Simulation summary

Formula	Symmetry	Method	Softest optical mode frequency at q = 0 (negative if unstable) [cm⁻¹]
Al₄NP₂As	Pm	GFN1-xTB (tight binding)	66.93
BaAgGa₃	I4mm	PET-OMAD-S (machine-learned potential)	63.41